{"formula": "reaction Rh(acac)* + O* → Rh* + CH3C(O)2CHC(CH3)O* on Rh(211)", "case": "acac: acetylacetonate", "xc": "harmonic transition-state theory on RPBE//rev-vdW-DF2", "log10 of the site-normalized forward rate constant in s⁻¹ at unit coverages, 200 °C": -8.5, "log10 of the site-normalized forward rate constant in s⁻¹ at unit coverages, 300 °C": -4.8, "log10 of the site-normalized forward rate constant in s⁻¹ at unit coverages, 400 °C": -2.2, "base-10 logarithm of the per-site reverse rate constant in s⁻¹ at 300 °C and unit coverages": 10.0}
{"formula": "decomposition of surface-bound CH₃ to surface-bound CH₂ and hydrogen adatom on Ru(101̄5)", "xc": "harmonic transition-state theory on r²SCAN+rVV10//rev-vdW-DF2", "remark": "the same calculation in rev-vdW-DF2 missed its lab check on barriers", "log10 k_fwd (s⁻¹) at 200 °C": 7.7, "log10 k_fwd (s⁻¹) at 300 °C": 8.6, "log10 k_fwd (s⁻¹) at 400 °C": 9.3, "base-10 logarithm of the per-site reverse rate constant in s⁻¹ at 300 °C and unit coverages": 6.2}
{"formula": "the reaction Mo((CH3)3CN)2(N(CH3)2)2* → Mo((CH3)3CN)2(CH3NCH2)(N(CH3)2)* + H* on Mo(110) precovered with 4.6 H per nm²", "case": "1.75 nm² cell", "xc": "harmonic transition-state theory on rev-vdW-DF2", "remark": "this method missed its lab check on clean surfaces' barriers; may be too fast, as any rise to the separated fragments isn't counted", "log10 k_fwd (s⁻¹) at 200 °C": 10.4, "log10 k_fwd (s⁻¹) at 300 °C": 10.9, "log10 k_fwd (s⁻¹) at 400 °C": 11.2, "log10 of the unblocked reaction probability per gas-surface encounter at 300 °C (no blocking by the layer)": 0.0}
{"formula": "the reaction Al(CH3)3I* → Al(CH3)2I* + CH3* on Al/Sc-terminated Al3Sc(111)", "xc": "harmonic transition-state theory on optB88-vdW//rev-vdW-DF2", "remark": "the same calculation in rev-vdW-DF2 missed its lab check on barriers; an adsorbate has partly split; no saddle, as the path falls straight to the products", "log10 k_fwd (s⁻¹) at 200 °C": 7.0, "log10 k_fwd (s⁻¹) at 300 °C": 7.9, "log10 k_fwd (s⁻¹) at 400 °C": 8.5}
{"formula": "CCHCHC* dissociation into CHCHC* and C* on Ir(211)", "xc": "harmonic transition-state theory on RPBE//rev-vdW-DF2", "remark": "a much lower path may exist", "log10 k_fwd (s⁻¹) at 200 °C": 0.2, "log10 k_fwd (s⁻¹) at 300 °C": 2.4, "log10 k_fwd (s⁻¹) at 400 °C": 4.0, "base-10 logarithm of the per-site reverse rate constant in s⁻¹ at 300 °C and unit coverages": -0.6}
{"formula": "reaction MoH(Cp)* → Mo(Cp)* + H* on Si-terminated tetragonal MoSi2(112)", "xc": "harmonic transition-state theory on rev-vdW-DF2", "remark": "this method missed its lab check on barriers", "log10 k_fwd (s⁻¹) at 200 °C": 12.6, "log10 k_fwd (s⁻¹) at 300 °C": 12.7, "log10 k_fwd (s⁻¹) at 400 °C": 12.8, "base-10 logarithm of the per-site reverse rate constant in s⁻¹ at 300 °C and unit coverages": 5.7}
{"formula": "CH₂NH* dissociation to CHNH* + H* on the NiAl(110) surface exposing both Al and Ni", "xc": "harmonic transition-state theory on r²SCAN+rVV10//rev-vdW-DF2", "remark": "the same calculation in rev-vdW-DF2 missed its lab check on barriers", "log10 k_fwd (s⁻¹) at 200 °C": 10.9, "log10 k_fwd (s⁻¹) at 300 °C": 11.3, "log10 k_fwd (s⁻¹) at 400 °C": 11.6, "base-10 logarithm of the per-site reverse rate constant in s⁻¹ at 300 °C and unit coverages": 7.8, "log10 of the fraction of gas-phase collisions with the surface that lead to reaction at 300 °C": 0.0}